formula, system, method, remark, result
polar o-HfO2 with 6.25% of the cations replaced by Si, "ε = +1% (biaxial), (001) film, Hf30Si2O64 SQS supercell, uniform P reversal, oxygen moving across the cation planes via a Pbcm structure", r2SCAN+rVV10, this method missed its lab check; the polar phase is strongly distorted; real films switch at far lower fields, "E_c,int from the path's maximum slope, forward direction 21.0 MV/cm; intrinsic coercive field from the maximum slope of the switching path, backward 22.3 MV/cm"
amorphous InGaZnO4 of low density (4.75 g/cm³), "Zn atom (bonded to 4 O at 1.94 to 2.04 Å), defect-free, quenched sample 7", r2SCAN with semicore states, such values missed their lab check; a learned potential made the glass, QCC C_Q for Zn-67 16.5 MHz
amorphous 1:3:2 indium-gallium-zinc oxide, "O atom (neighbours Zn at 1.86 Å (which has 2 O), Ga at 1.87 Å (5 O), Zn at 1.97 Å (4 O); 1.79 Å from the defect) at an O vacancy holding one H (charge 0; as H on metal; the missing O was bonded to 2 Ga and 1 Zn; nearest metals Zn at 1.4 Å, Ga at 1.9 Å, Ga at 2.3 Å, Zn at 3.1 Å and Zn at 3.7 Å)", HSE06 on r2SCAN geometries, a learned potential made the glass; this form is never the stable one in HSE06, s-like net spin within the atom's PAW radius 0.004 electrons; p-orbital spin population in the atom's PAW sphere 0.066 electrons
gaseous MgCpBr⁻, "doublet, anion of: bromo(cyclopentadienyl)magnesium", ωB97X-D3(BJ), -, zero-point energy 2.284 eV
"Si0.5Ge0.5(100)-(2×1), with one Cl on each dimer atom", "band of the Ge-Cl stretch of Cl bonded to Ge (4 modes per cell), 1.2 nm² cell", r2SCAN+rVV10, one random arrangement of the alloy, intensity-weighted ⟨ν̃_harm⟩ 402 1/cm
aqueous reaction HOOCCOOH + Ga(OH)2(NHGa(OH)2(H2O))(H2O) → Ga(OH)2(OC(O)(C(O)(OH)))(H2O) + Ga(OH)2(NH2)(H2O), "1 M undissociated species in pure water, implicit solvent only", PBE0-D3(BJ)/SMD//B3LYP-D4, checked against only a few measurements, reaction Gibbs energy Δ_rG at 25 °C -33.6 kJ mol⁻¹
bare Rh(111) slab, "surface Rh atom (bonded to 9 Rh, and to Cl and Al of the adsorbate; 0.1 Å above the adsorbate-free surface's top heavy atom; one of 2 alike) beside reacted AlCl3 (split into AlCl2 (on Rh) and Cl (on Rh)), 1.01 nm⁻² coverage", r2SCAN+rVV10, other products may be lower, smallest bonded Rh–Rh distance 2.68 angstrom; longest Rh–Rh bond length 2.77 angstrom; d(Rh–Cl_ads) 2.41 angstrom; d(Rh–Al_ads) 2.52 angstrom
"self-trapped holes (peroxide, charge state +2) in amorphous In-Zn-O (In:Zn = 1:3)", "on atoms at most a few Å from an O site at the VB maximum, starting bond distances to Zn/Zn/In = 1.93/2.03/2.09 Å", HSE06 (relaxed in HSE06), "a learned potential made the glass; not checked against measurements, and a related check on crystals missed; one site in one model", effective correlation energy U -0.48 eV
a 5-layer stack of WS2 in AbA BcB AbA BaB CbC stacking, "sites lettered from the bottom, anions in capitals", optB86b-vdW, not checked against measurements, VB edge position relative to E_vac on the upper side -5.257 eV; vacuum-aligned CBM (top-side vacuum reference) -4.161 eV
W(110) (clean surface), "tetrakis(ethylmethylamido)hafnium adsorbed on a full inhibitor layer of butylphosphonic acid (bound by BuPO3H2 → PC4H10O3* + ½ H2; 5.4 per nm²), A = 1.48 nm² per cell", transition-state theory on optB88-vdW//r2SCAN+rVV10, not checked against measurements; with estimated vibrations, "lg(k_des/s⁻¹), molecular desorption, T = 150 °C 9.9; lg(k_des/s⁻¹), molecular desorption, T = 250 °C 12.0"
bare anatase TiO2(101) slab, "ordered monolayer of the alcohol C18H38O (R-OH → RO* + H*, R = octadecyl, H* on a surface anion), Γ = 2.58 molecules nm⁻², 1/cell", r2SCAN+rVV10 on rev-vdW-DF2 geometries, "not checked against measurements; protons moved, so the layer isn't quite the equation's product", reaction energy per molecule relative to the uncoated surface and gas-phase molecules (negative = favorable) -2.56 eV
0.25 ML O(fcc)/Ir(111)-(2×2), "B atom (bonded to 3 H, and to 3 Ir of the surface) of intact adsorbed BH3, 0.98 nm⁻² coverage", PBEsol ΔSCF on r2SCAN+rVV10 geometries, "not checked against measurements; at best metastable, as a reacted form is lower", "boron 1s core-electron binding energy shift (ΔCEBE) from B bonded to 3 H in gaseous BH3, after addition of the work function of the surface without adsorbate -3.12 eV"
O vacancy in a sandwich of monoclinic HfO2(010) between W(110) electrodes, "in m-HfO2, 7.0 Å from the outermost atomic plane of the electrode at interface 2, coordinated by 3 Hf, 9.4×10¹³ cm⁻²", DFT (r2SCAN), one site in one model; includes a wider rearrangement of the stack; not checked against measurements, "E^f at E_F of the metal electrode, vs. O2 molecules 6.83 eV; oxygen scavenging energy of this site, with the O ending as an interstitial in the electrode interior (negative = favorable) 7.12 eV; reaction energy for moving this site's oxygen atom to the nearer interface (negative = exothermic) 2.41 eV"
dissociative electron capture by gaseous Re(O)H to give ReH⁻ and atomic oxygen, -, B2GP-PLYP-D3(BJ)//ωB97X-D3(BJ), "not checked against measurements; includes a large, rough spin-orbit shift; a ground state's spin is unsure", 0 K thermochemical limit for the reaction 5.89 eV
a-SiO2 (4.1 OH/nm²), "reaction C4H12NSi* + H2O → C4H13NOSi + H* at a full inhibitor layer of bis(dimethylamino)dimethylsilane (bound by SiMe2(NMe2)2 + H* → SiC4H12N* + C2H7N; 2.1 per nm²), A = 1.45 nm² per cell", r2SCAN+rVV10, one patch of a glass that a learned potential made; the slab has a lower form, d_TS(Si–O) of the bond formed in the reaction 1.89 angstrom; d_TS(H–O) of the bond formed in the reaction 1.75 angstrom; O–H separation at the saddle point for the bond that breaks 0.98 angstrom; Si–O separation at the saddle point for the bond that breaks 2.11 angstrom; lower bound on the magnitude of the imaginary vibrational frequency at the transition state 126 1/cm; ΔZPE‡ relative to the separated reactants 0.12 eV
amorphous Ga2O3 (a-Ga2O3), "O atom (bonded to 3 Ga at 1.81 to 1.97 Å), melt-quench model no. 2, without defects", r2SCAN with semicore states, such values missed their lab check; a learned potential made the glass, C_Q(¹⁷O) 5.35 MHz
gas-phase reaction [In(iPr)3]2 → 2 In(iPr)3, -, ωB97M-V//PBE0-D3(BJ), the dimer is a loose pair, dissociation enthalpy at 298 K 51.5 kJ mol⁻¹; Gibbs free energy of reaction at 298 K and 1 bar -23 kJ mol⁻¹; Gibbs free energy of reaction at 500 K and 1 bar -75 kJ mol⁻¹; Gibbs free energy of reaction at 700 K and 1 bar -125 kJ mol⁻¹
"thermal-mode ALD Mo on Mo(110) (precursor: Mo(CO)6, co-reactant: NH3)", "doses: 10 Pa for 2 s then 100 Pa for 10 s, with 5 s purges", a mean-field microkinetic model on r2SCAN+rVV10//rev-vdW-DF2 (worse than guessing on published processes), "this model missed its lab check; the model has no sink for the precursor's carbon, so any that stays limits growth; saturation is unsure, as dense layers rebuild the surface; no growth of Mo, with solid MoC favoured; that may be false, as this functional puts deposition too far uphill; not yet steady", net Mo GPC at 100 °C 0.0061 atoms/nm²
Si-Si bond breaking by HO2⁻ in water via the O-O-preserving pathway for silicon modeled as a Si(SiH3)2(OH)-SiH3 cluster, "explicit solvation by 3 further H2O, 1 mol dm⁻³ etchant, by an associative mechanism", ωB97M-V/SMD//B3LYP-D4, this method missed its lab check, "electronic energy change on forming the reactant complex from the isolated reactants -71.4 kJ mol⁻¹; electronic energy of TS1 (Si–O bond formation) relative to the isolated reactants -46.3 kJ mol⁻¹; electronic energy of formation of the first intermediate (adduct) from the isolated reactants -63.1 kJ mol⁻¹; E_el(TS2, Si–Si breaking) − E_el(separated reactants) -28.3 kJ mol⁻¹; E_el(INT2, bond cleaved, new group on the center) − E_el(separated reactants) -38.9 kJ mol⁻¹; electronic energy change from the separated reactants to transition state 3 (hydrogen transfer) -33.0 kJ mol⁻¹"
"H_i defect in amorphous Ga-Zn oxide, cation ratio Ga:Zn = 1:2", "averaged over sites, Fermi level at E_C, chemical potential from ½H2", DFT (r2SCAN), a learned potential made the glass; not checked against measurements, "E_f (q = +1) -0.58 eV; defect formation energy for q = -1, with only the hydride counted at q = -1 0.72 eV"
gas-phase dissociative electron attachment e⁻ + NMe2Pr → (CH3)2NCHCH2CH3⁻ + H, "parent molecule: N,N-dimethylpropylamine", CCSD(T)//ωB97X-D3(BJ), not checked against measurements, 0 K thermochemical limit for the reaction 4.06 eV
the gas-phase reaction Ti(N(CH3)2)4 → Ti(N(CH3)2)3 + N(CH3)2, -, ωB97M-V//PBE0-D3(BJ), "not checked against measurements; unsure, as CCSD(T) disagrees", reaction enthalpy at 298 K 316.8 kJ mol⁻¹
the gas-phase reaction BCl2(OtBu) → BCl2 + OtBu, -, a collision-limit estimate on ωB97M(2)//PBE0-D3(BJ), not checked against measurements, log10 of an upper bound on the high-pressure rate constant in s⁻¹ at 200 °C -43.2; log10 of an upper bound on the high-pressure rate constant in s⁻¹ at 300 °C -32.2; log10 of an upper bound on the high-pressure rate constant in s⁻¹ at 400 °C -24.5
Ca/Si co-substituted wurtzite AlN with cation-site fractions of 8.33% Ca and 8.33% Si, "film orientation (0001), biaxial strain +2%, one Al40Ca4Si4N48 SQS, switching path: uniform, via layered hexagonal", DFT (r2SCAN), the same calculation in r2SCAN+rVV10 missed its lab check; real films switch at far lower fields, "E_c,int from the path's maximum slope, forward direction 32.9 MV/cm; intrinsic coercive field from the maximum slope of the switching path, backward 33.3 MV/cm"